| Crystal | Symmetry | System | Theory | Remark | Result |
|---|---|---|---|---|---|
| AuCuPd₆Sn₄ | P3̄m1 | - | r²SCAN | - | cell length a 4.547 Å; unit cell dimension c 11.31 Å; ρ 11.27 g/cc; average nearest-neighbor distance ⟨d_NN⟩ 2.686 Å; shortest interatomic contact 2.647 Å |
| Al₄Cu₃Pt₂ | P2/m | Pd substituting for Cu (next to 5 Al, 2 Cu and 3 Pt), 1 out of 12 | LDA | - | near-Fermi-level density of states (DOS, window half-width ≈ 0.4 eV) 0.350 states/eV per atom |
| Y2Rh2Zn | Immm | (010) surface, 5.8 Å film | HSE06 | - | calculated VBM–CBM gap 0.00 eV |
| In₃Ir₂RhTiZr₂ | Amm2 | - | rMS-RPBEl | doubtful: it includes the strain energy of another functional's geometry | heat of formation -0.63 eV per atom |
| Ag₃ScZn₂ | P6₃/mmc | - | MS-PBEl | - | near-Fermi-level density of states (DOS, window half-width ≈ 0.4 eV) 0.471 states/eV per atom |
| AgTiZr | P4/nmm | - | r²SCAN | - | bulk modulus 114 GPa |
| Al₂PtSr | R3̄m | - | PBEsol | - | near-Fermi-level density of states (DOS, window half-width ≈ 0.2 eV) 0.718 states/eV per atom; mean Fermi velocity ⟨v_F⟩ 4.100 10⁵ m/s; G_VRH 36.91 GPa; polycrystalline Young's modulus (Hill) 93.28 GPa; elastic stiffness constant C11 183.9 GPa; elastic stiffness constant C12 54.55 GPa |
| CuLaO₃ | Pbcm | - | r²SCAN | - | average electron effective mass 2.30 mₑ |
| (0 1 0)-oriented CdCu₂GeSSe₃ surface | Cm | 8.0 Å thin film | HSEsol | - | calculated VBM–CBM gap 1.94 eV |
| Al₃Ga₄InN₈ | Pm | neutral Ga vacancy defect (site 4 of 4), 64 atoms/cell | DD-RSH-CAM | - | calculated widest DOS gap near the Fermi level E_F 2.425 eV; calculated gap between the highest occupied and lowest unoccupied levels 2.425 eV; total magnetic moment per cell 3 Bohr magnetons; max. atomic spin moment m_s 0.619 Bohr magnetons |
| Ag9Cu | P4/m | (101) surface, 10.1 Å film | EAM (force field) | - | surface energy σ 1.07 J m-2 |
| Al₃Sc₁₂Zr | P4/mmm | neutral Al vacancy defect (site 2 of 2), 32 atoms/cell | r²SCAN | - | mean outward NN displacement Δr around the defect 0.059 Å; maximum host-atom displacement 0.093 Å |
| AgSe₁₈Zn₁₇ | R3m | - | r²SCAN | - | calculated widest DOS gap near the Fermi level E_F 1.705 eV; calculated gap between the highest occupied and lowest unoccupied levels 0.000 eV |
| ordered Sr₀.₅Ca₀.₅Ag | Pmma | neutral Ag vacancy defect (next to 2 Ag, 6 Ca and 1 Sr), vs. pure elements, 32 atoms/cell | HSE06 | doubtful: it includes the strain energy of another functional's geometry | formation enthalpy 0.76 eV |
| La5Pb3S | P63/mcm | Bi substituting for Pb, 1 in 12 | r²SCAN+SOC | - | near-Fermi-level density of states (DOS, window half-width ≈ 0.4 eV) 0.685 states/eV per atom |
| CaSO4 | P6422 | Se substituting for S, 1 in 6 | vdW-DF3-opt2 | - | calculated widest DOS gap near the Fermi level E_F 4.488 eV; calculated gap between the highest occupied and lowest unoccupied levels 4.488 eV |
| NiPd₃Pt₄ | C2/m | neutral Pt vacancy defect (next to 3 Ni, 5 Pd and 4 Pt), 32 atoms/cell | r²SCAN | - | mean outward NN displacement Δr around the defect -0.046 Å; maximum host-atom displacement 0.149 Å |
| BiLa₂Rh₂ | - | (100)-oriented slab, thickness ≈ 8 Å, indices referred to the ordered cell, Ce substituted for the outermost La | PBEsol | doubtful | near-Fermi-level density of states (DOS, window half-width ≈ 0.2 eV) 1.868 states/eV per atom |
| AlCo₂Si₂ | P3̄m1 | Tl substituting for Al, 1 out of 6 | PBEsol | - | energy of substitution 3.36 eV |
| Cd₄STe₄Zn | R3m | - | r²SCAN | - | average electron effective mass 0.11 mₑ |
| MoSi5C6 | P3m1 | Sb substituting for Si (site 4 of 5), 1 in 20 | PBEsol | - | near-Fermi-level density of states (DOS, window half-width ≈ 0.4 eV) 0.217 states/eV per atom |
| Ca6SeTe2S3 | C2 | - | PET-OMat-S (machine-learned potential) | - | heat of formation -1.92 eV per atom |
| CsSbCl6 | R-3 | - | rMS-RPBEl | - | calculated widest DOS gap near the Fermi level E_F 3.427 eV; calculated gap between the highest occupied and lowest unoccupied levels 2.486 eV |
| (112̄0)-oriented I₆KMnSb surface | P312 | 15.1 Å thin film | r²SCAN | - | surface energy σ 0.12 J m-2 |
| Ag₂Al₃Cu₂ | R3m | neutral Al vacancy defect (next to 6 Al and 6 Cu), vs. pure elements, 28 atoms/cell | r²SCAN+SOC | doubtful: it includes the strain energy of another functional's geometry | formation enthalpy 1.57 eV |
| MgPdPtZr | F4̄3m | neutral Pd on the Pt site, 32 atoms/cell | r²SCAN | - | mean outward NN displacement Δr around the defect 0.009 Å; maximum host-atom displacement 0.020 Å |
| (112̄0)-oriented AuBiInNi₃ surface | P3m1 | 6.6 Å thin film | r²SCAN+rVV10 | - | surface energy σ 1.09 J m-2 |
| AsSn₂Te | P3̄m1 | Se substituting for Te (site 2 of 2), 1 out of 9 | LDA | - | near-Fermi-level density of states (DOS, window half-width ≈ 0.4 eV) 0.461 states/eV per atom |
| I₆LaNa₂Tl | R3 | neutral Na vacancy defect (site 2 of 2), vs. pure elements, 30 atoms/cell | MS0 | doubtful: it includes the strain energy of another functional's geometry | formation enthalpy 3.50 eV |
| (1 1 0)-oriented La₂O surface | P4/mmm | 5.1 Å thin film | HSE06 | doubtful: it includes the strain energy of another functional's geometry | surface energy σ 0.61 J m-2 |
| S₃SbSc₄ | P6₃/mmc | - | LDA | - | near-Fermi-level density of states (DOS, window half-width ≈ 0.4 eV) 0.494 states/eV per atom |
| (1 0 0)-oriented IrTaZn₂ surface | I4̄m2 | 6.3 Å thin film | r²SCAN | - | WF 4.65 eV |